the reaction 1/2 [RuF5]2(g) + 5/2 CH3CH2OH(g) → Ru(s) + 5/2 CH3CHO(g) + 5 HF(g) / optB88-vdW//rev-vdW-DF2 (remark: this method missed its lab check, putting depositions too far uphill) / ΔE_elec of reaction -0.96 eV / ΔG at 200 °C with each gas at 1 bar -4.46 eV / ΔG at 300 °C with each gas at 1 bar -5.11 eV / ΔG at 400 °C with each gas at 1 bar -5.76 eV
Mo(CH₂CHCHCH₂)₃ (g) + 12 H₂O₂ (g) = Mo (s) + 12 CO₂ (g) + 21 H₂ (g) / RPBE//rev-vdW-DF2 (remark: this method missed its lab check, putting depositions too far uphill) / ΔE_elec of reaction -33.56 eV / ΔG at 200 °C with each gas at 1 bar -48.80 eV / ΔG at 300 °C with each gas at 1 bar -51.16 eV / ΔG at 400 °C with each gas at 1 bar -53.55 eV
reaction Ru(EtCp)(dmpd)(g) → Ru(s) + 9 C(s) + 5 CH4(g), dmpd: 2,4-dimethylpentadienyl / optB88-vdW//rev-vdW-DF2 (remark: this method missed its lab check, putting depositions too far uphill) / ΔE_elec of reaction -5.42 eV / ΔG at 200 °C with each gas at 1 bar -8.07 eV / ΔG at 300 °C with each gas at 1 bar -8.56 eV / ΔG at 400 °C with each gas at 1 bar -9.03 eV
reaction Rh(acac)(CO)2(g) + 5/2 H2(g) → Rh(s) + 4 CO(g) + 3 CH4(g), acac: acetylacetonate / optB88-vdW//rev-vdW-DF2 (remark: this method missed its lab check, putting depositions too far uphill) / ΔE_elec of reaction 1.18 eV / ΔG at 200 °C with each gas at 1 bar -1.44 eV / ΔG at 300 °C with each gas at 1 bar -1.99 eV / ΔG at 400 °C with each gas at 1 bar -2.52 eV
the reaction ScCp3(g) + 3 AlH3(N(CH3)3)(g) → Al3Sc(s) + 3 CpH(g) + 3 N(CH3)3(g) + 3 H2(g) / r2SCAN+rVV10//rev-vdW-DF2 (remark: this method missed its lab check, putting depositions too far uphill) / ΔE_elec of reaction 1.77 eV / ΔG at 200 °C with each gas at 1 bar -1.44 eV / ΔG at 300 °C with each gas at 1 bar -2.10 eV / ΔG at 400 °C with each gas at 1 bar -2.75 eV
reaction Ir(acac)3(g) + Al(CH3)3(g) → IrAl(s) + 6 C2H4(g) + 6 CO(g) + 3 H2(g), acac: acetylacetonate / r2SCAN+rVV10//rev-vdW-DF2 (remark: this method missed its lab check, putting depositions too far uphill) / ΔE_elec of reaction 10.58 eV / ΔG at 200 °C with each gas at 1 bar 0.06 eV / ΔG at 300 °C with each gas at 1 bar -1.85 eV / ΔG at 400 °C with each gas at 1 bar -3.74 eV
reaction Ir(acac)3(g) + 15/2 H2(g) → Ir(s) + 6 CO(g) + 9 CH4(g), acac: acetylacetonate / optB88-vdW//rev-vdW-DF2 (remark: this method missed its lab check, putting depositions too far uphill) / ΔE_elec of reaction -0.89 eV / ΔG at 200 °C with each gas at 1 bar -6.05 eV / ΔG at 300 °C with each gas at 1 bar -7.19 eV / ΔG at 400 °C with each gas at 1 bar -8.29 eV
reaction TaBr5(g) + 2 SiCl4(g) + 13/2 H2(g) → TaSi2(s) + 5 HBr(g) + 8 HCl(g) / r2SCAN+rVV10//rev-vdW-DF2 (remark: this method missed its lab check, putting depositions too far uphill) / ΔE_elec of reaction 8.98 eV / ΔG at 200 °C with each gas at 1 bar 6.25 eV / ΔG at 300 °C with each gas at 1 bar 5.69 eV / ΔG at 400 °C with each gas at 1 bar 5.14 eV
reaction 3/4 NiSi(s) + SiH3Cl(g) → 3/4 NiSi2(s) + 1/4 SiCl4(g) + 3/2 H2(g) / RPBE//rev-vdW-DF2 (remark: not checked against measurements) / ΔE_elec of reaction -0.02 eV / ΔG at 200 °C with each gas at 1 bar -0.36 eV / ΔG at 300 °C with each gas at 1 bar -0.42 eV / ΔG at 400 °C with each gas at 1 bar -0.48 eV
the reaction NbCp(CO)4(g) + 2 SiH4(g) → NbSi2(s) + 5/3 CH3CCH(g) + 4 CO(g) + 19/6 H2(g) / RPBE//rev-vdW-DF2 (remark: this method missed its lab check, putting depositions too far uphill) / ΔE_elec of reaction 3.64 eV / ΔG at 200 °C with each gas at 1 bar -0.54 eV / ΔG at 300 °C with each gas at 1 bar -1.35 eV / ΔG at 400 °C with each gas at 1 bar -2.15 eV
reaction 3 Mo(CO)6(g) + SiH3N(CH3)2(g) → Mo3Si(s) + CH3NCH2(g) + 18 CO(g) + 2 H2(g) / r2SCAN+rVV10//rev-vdW-DF2 (remark: this method missed its lab check, putting depositions too far uphill) / ΔE_elec of reaction 15.87 eV / ΔG at 200 °C with each gas at 1 bar 3.25 eV / ΔG at 300 °C with each gas at 1 bar 0.88 eV / ΔG at 400 °C with each gas at 1 bar -1.47 eV
reaction [NiCl2]2(g) + 8/7 SiH3CH3(g) → Ni2Si(s) + 1/7 SiCl4(g) + 8/7 CH3(g) + 24/7 HCl(g) / rev-vdW-DF2 (remark: this method missed its lab check, putting depositions too far uphill) / ΔE_elec of reaction -1.52 eV / ΔG at 200 °C with each gas at 1 bar -2.92 eV / ΔG at 300 °C with each gas at 1 bar -3.18 eV / ΔG at 400 °C with each gas at 1 bar -3.44 eV
reaction Ru(Me-amd)2(CO)2(g) + 3 [Al(N(CH3)2)3]2(g) → RuAl6(s) + 2 CH3CHNCH3(g) + 9 HN(CH3)2(g) + 9 CH3NCH2(g) + CH2NH(g) + HCN(g) + 2 CO(g), Me-amd: N,N'-dimethylacetamidinate / RPBE//rev-vdW-DF2 (remark: this method missed its lab check, putting depositions too far uphill) / ΔE_elec of reaction 14.66 eV / ΔG at 200 °C with each gas at 1 bar -2.74 eV / ΔG at 300 °C with each gas at 1 bar -6.05 eV / ΔG at 400 °C with each gas at 1 bar -9.33 eV
reaction Ti(CH3)2Cp2(g) + 3 Al(CH3)3(g) → Al3Ti(s) + 21/5 CpH(g) + 89/10 H2(g) / rev-vdW-DF2 (remark: this method missed its lab check, putting depositions too far uphill) / ΔE_elec of reaction 6.11 eV / ΔG at 200 °C with each gas at 1 bar 0.42 eV / ΔG at 300 °C with each gas at 1 bar -0.47 eV / ΔG at 400 °C with each gas at 1 bar -1.36 eV
the reaction NiCp(NO)(g) + 6 SiH2Cl2(g) → NiSi2(s) + CpH(g) + 4 SiHCl3(g) + 7/2 H2(g) + NO(g) / RPBE//rev-vdW-DF2 (remark: this method missed its lab check, putting depositions too far uphill) / ΔE_elec of reaction 0.03 eV / ΔG at 200 °C with each gas at 1 bar -1.25 eV / ΔG at 300 °C with each gas at 1 bar -1.48 eV / ΔG at 400 °C with each gas at 1 bar -1.72 eV
reaction 2 TiSi(s) + Si2H6(g) → 2 TiSi2(s) + 3 H2(g) / optB88-vdW//rev-vdW-DF2 (remark: not checked against measurements) / ΔE_elec of reaction -0.34 eV / ΔG at 200 °C with each gas at 1 bar -1.36 eV / ΔG at 300 °C with each gas at 1 bar -1.55 eV / ΔG at 400 °C with each gas at 1 bar -1.75 eV
reaction 3/2 [RhCl(CO)2]2(g) + 11/2 SiH3N(CH3)2(g) → Rh3Si4(s) + 11/2 CH3NCH2(g) + 3/2 SiCl2(g) + 6 CO(g) + 11 H2(g) / r2SCAN+rVV10//rev-vdW-DF2 (remark: this method missed its lab check, putting depositions too far uphill) / ΔE_elec of reaction 8.49 eV / ΔG at 200 °C with each gas at 1 bar -3.64 eV / ΔG at 300 °C with each gas at 1 bar -5.80 eV / ΔG at 400 °C with each gas at 1 bar -7.98 eV
reaction 3 IrCp(CO)2(g) + 5/2 SiH2Cl2(g) → Ir3Si(s) + 3 CpH(g) + 3/2 SiCl2(g) + 6 CO(g) + 2 HCl(g) / optB88-vdW//rev-vdW-DF2 (remark: this method missed its lab check, putting depositions too far uphill) / ΔE_elec of reaction 5.63 eV / ΔG at 200 °C with each gas at 1 bar 0.55 eV / ΔG at 300 °C with each gas at 1 bar -0.44 eV / ΔG at 400 °C with each gas at 1 bar -1.41 eV
reaction MoO2Cl2(g) + 5 SiH3N(CH3)2(g) → MoSi2(s) + 5 CH3NCH2(g) + SiCl2(g) + 2 SiO(g) + 10 H2(g) / optB88-vdW//rev-vdW-DF2 (remark: this method missed its lab check, putting depositions too far uphill) / ΔE_elec of reaction 9.03 eV / ΔG at 200 °C with each gas at 1 bar 0.53 eV / ΔG at 300 °C with each gas at 1 bar -0.98 eV / ΔG at 400 °C with each gas at 1 bar -2.49 eV
reaction W(CO)₆(g) + 2 SiH₃N(CH₃)₂(g) → WSi₂(s) + 2 HN(CH₃)₂(g) + 6 CO(g) + 2 H₂(g) / r2SCAN+rVV10//rev-vdW-DF2 (remark: this method missed its lab check, putting depositions too far uphill) / ΔE_elec of reaction 4.25 eV / ΔG at 200 °C with each gas at 1 bar -0.42 eV / ΔG at 300 °C with each gas at 1 bar -1.33 eV / ΔG at 400 °C with each gas at 1 bar -2.24 eV
reaction CoH(PF3)4(g) + 2 SiHCl3(g) → CoSi(s) + SiCl4(g) + 4 PF3(g) + 1/2 H2(g) + 2 HCl(g) / optB88-vdW//rev-vdW-DF2 (remark: this method missed its lab check, putting depositions too far uphill) / ΔE_elec of reaction 2.62 eV / ΔG at 200 °C with each gas at 1 bar -0.81 eV / ΔG at 300 °C with each gas at 1 bar -1.46 eV / ΔG at 400 °C with each gas at 1 bar -2.10 eV
reaction Ru(acac)3(g) + 1/3 Si3H8(g) → RuSi(s) + 17/6 CH3CHO(g) + 37/12 C2H4(g) + 19/6 CO(g), acac: acetylacetonate / r2SCAN+rVV10//rev-vdW-DF2 (remark: this method missed its lab check, putting depositions too far uphill) / ΔE_elec of reaction 5.44 eV / ΔG at 200 °C with each gas at 1 bar -1.06 eV / ΔG at 300 °C with each gas at 1 bar -2.30 eV / ΔG at 400 °C with each gas at 1 bar -3.53 eV
reaction 10/3 Al3Ti(s) + TiCl4(g) → 13/3 TiAl2(s) + 2/3 [AlCl3]2(g) / rev-vdW-DF2 (remark: this method missed its lab check, putting depositions too far uphill) / ΔE_elec of reaction -0.38 eV / ΔG at 200 °C with each gas at 1 bar -0.09 eV / ΔG at 300 °C with each gas at 1 bar -0.04 eV / ΔG at 400 °C with each gas at 1 bar 0.01 eV